Computed values

We ran rVV10 on monoclinic YBr₃ in C2/m and found that its maximum phonon frequency at Γ (simulation cell) is 211.0 cm-1. When cubic HgGa₇ in Fm3̄m is calculated with DFT (PBEsol), the lowest optical-branch frequency at the BZ center (negative for an imaginary mode) is 15.76 cm-1. We ran DFT (PBEsol) on orthorhombic Ga₃AlAs₃Sb in Amm2 and found that its formation energy per atom is -0.27 eV/atom. When K3Na6As2P in Immm (+3% biaxial strain in the (010) plane, other dimensions held) is calculated with PET-OMat-S (machine-learned potential), the lowest optical-branch frequency at the BZ center (negative for an imaginary mode) is 20.72 cm-1.